formula & system & theory & remark & energy of adsorption, negative when adsorption is favorable [eV] \\
\hline
HNMe2 adsorbed on bare α-quartz SiO2(0001), closed by siloxane bridges & coverage 0.70 per nm², intact & r2SCAN+rVV10 & not checked against measurements & -0.31 \\